Calculated properties

According to r2SCAN, Zr25Pd3Ge12 in Ama2 has an E_form of -0.8 eV/atom.